Computed values

DFT (r2SCAN) predicts that ordered Mg$_{2}$Sn$_{0.5}$Si$_{0.5}$O$_{4}$ (space group I-4) (remark: without LO-TO splitting) has a highest phonon wavenumber at q = 0 (without LO–TO splitting) of 871 1/cm. PET-OMat-S (machine-learned potential) gives Al$_{4}$AgMg (space group C2/m) (+1.6% isotropic strain within the (001) plane) (remark: without LO-TO splitting) a highest phonon wavenumber at q = 0 (without LO–TO splitting) of 305 1/cm. SevenNet-0 (machine-learned potential) predicts that ordered Ga$_{0.75}$Al$_{0.25}$P$_{0.5}$Sb$_{0.5}$ (space group R3m) (remark: without LO-TO splitting) has a highest phonon wavenumber at q = 0 (without LO–TO splitting) of 416 1/cm. DFT-PBEsol predicts that Rb2Ga2SiGe (space group P-6m2, hexagonal) ((0001)-plane biaxial strain: +2%) (remark: without LO-TO splitting) has a highest phonon wavenumber at q = 0 (without LO–TO splitting) of 316 1/cm. DFT-PBEsol predicts that GaKGeS$_{4}$ (space group I-4) (remark: without LO-TO splitting) has a highest phonon wavenumber at q = 0 (without LO–TO splitting) of 384 1/cm. PET-OMAD-S+D3(BJ) (machine-learned potential) gives HgRb$_{4}$Sb$_{2}$ (space group R-3m) (remark: without LO-TO splitting) a highest phonon wavenumber at q = 0 (without LO–TO splitting) of 198 1/cm. PET-OMat-S+D3(BJ) (machine-learned potential) predicts that ZnBeTe$_{2}$ (space group Pmn2$_{1}$) (remark: without LO-TO splitting) has a highest phonon wavenumber at q = 0 (without LO–TO splitting) of 500 1/cm. DFT (r2SCAN) predicts that Mn$_{6}$V$_{3}$NbTa$_{2}$ (space group Cmmm) (remark: without LO-TO splitting) has a highest phonon wavenumber at q = 0 (without LO–TO splitting) of 354 1/cm. Stillinger-Weber (force field) predicts that Zn$_{3}$Cd$_{3}$S$_{2}$Se$_{4}$ (space group P3m1) (+1.6% [1-100] uniaxial strain, lateral dimensions fixed) (remark: without LO-TO splitting) has a highest phonon wavenumber at q = 0 (without LO–TO splitting) of 413 1/cm. DFT-PBEsol gives SrAg2Ga (space group R-3m) (+1.6% uniaxial strain along [1-100]) (remark: without LO-TO splitting) a highest phonon wavenumber at q = 0 (without LO–TO splitting) of 174 1/cm. DFT (r2SCAN) predicts that SnIrS (space group P2$_{1}$/c) (remark: without LO-TO splitting) has a highest phonon wavenumber at q = 0 (without LO–TO splitting) of 415 1/cm. DFT-PBEsol predicts that ordered HgS$_{0.25}$Se$_{0.75}$ (space group Cm) (using the Cd$_{4}$SSe$_{3}$ cell parameters) (remark: without LO-TO splitting) has a highest phonon wavenumber at q = 0 (without LO–TO splitting) of 250 1/cm. DFT (r2SCAN) predicts that Nb3As (space group Pm-3n) (remark: without LO-TO splitting) has a highest phonon wavenumber at q = 0 (without LO–TO splitting) of 265 1/cm. DFT (r2SCAN) gives Ag2CdSiSe3Te (space group Cm) (-1.5% biaxial strain in the (100) plane) (remark: without LO-TO splitting) a highest phonon wavenumber at q = 0 (without LO–TO splitting) of 409 1/cm. DFT (r2SCAN) predicts that LaBaNaCl$_{6}$ (space group P3) (using the NaBaLaBr$_{6}$ cell parameters) (remark: without LO-TO splitting) has a highest phonon wavenumber at q = 0 (without LO–TO splitting) of 195 1/cm. DFT-PBEsol gives ordered Mg$_{0.4}$Zn$_{0.6}$Te (space group I-4m2) (uniaxially strained by -0.75% along [110]) (remark: without LO-TO splitting) a highest phonon wavenumber at q = 0 (without LO–TO splitting) of 301 1/cm.